Simulation summary

Al₂Ga₂P₃Sb in R3m was studied in mBEEF, where its heat of formation equals -0.4 eV/atom.
CsPH2 in Imm2 was studied in RPA@r2SCAN, where its heat of formation equals -0.4 eV/atom.
ZrSn₂S₄Te₂ in P3m1 was studied in vdW-DF3-opt2, where its heat of formation equals -0.7 eV/atom.
Within PET-OMat-S (machine-learned potential), Pd₅NiV₂ in I4/mmm is found to have a heat of formation of -0.2 eV/atom.
Within HSE, AlScIn₂As₄ in R3m is found to have a heat of formation of -0.6 eV/atom.
AgScSe₂ in R3m was studied in MACE-MPA-0 (machine-learned potential), where its heat of formation equals -1.1 eV/atom.
Within WC, AlMg₂AgS₄ in I-42m (remark: doubtful: it includes the strain energy of another functional's geometry) is found to have a heat of formation of -1.1 eV/atom.
SnBaK₂I₆ in R3 was studied in HSE, where its heat of formation equals -1.5 eV/atom.